Computed values

BaTeI (Immm), (010) surface, 6.5 Å film by r2SCAN+D4+SOC (remark: doubtful: it includes the strain energy of another functional's geometry) -> surface energy per unit area 0.17 J/m2
rhombohedral Ni2Se3(0001) surface (R-3c), 13.0 Å film by DFT-r2SCAN (remark: doubtful: it includes the strain energy of another functional's geometry) -> surface energy per unit area 0.18 J/m2
hexagonal Co6TiSi6(10-11) surface (P6/mmm), 7.3 Å film by DFT-PBEsol -> surface energy per unit area 2.38 J/m2
monoclinic RhIrW(010) surface (P2_1/m), 4.3 Å film by DFT-r2SCAN -> surface energy per unit area 2.56 J/m2
tetragonal CuAgSb(100) surface (P4/nmm), 12.5 Å film by DFT-PBEsol -> surface energy per unit area 0.81 J/m2
orthorhombic Li2SiO3(110) surface (Cmc2_1), 9.3 Å film by rigid-ion Morse (force field) -> surface energy per unit area 0.99 J/m2
monoclinic Lu2O3 (C2/m), (100) surface, 4.5 Å film by DFT-PBEsol -> surface energy per unit area 1.37 J/m2
hexagonal In3Pd2PtY3(10-10) surface (P-62m), 6.6 Å film by MACE-MPA-0 (machine-learned potential) -> surface energy per unit area 1.12 J/m2